Calculated properties

formula; space group; method; elastic tensor component C11 [GPa]; elastic tensor component C12 [GPa]; elastic tensor component C13 [GPa]; elastic tensor component C22 [GPa]; elastic tensor component C23 [GPa]; elastic tensor component C33 [GPa]
CaIrCu; Imma; r2SCAN meta-GGA; 151; 85.9; 92.4; 255; 98.9; 167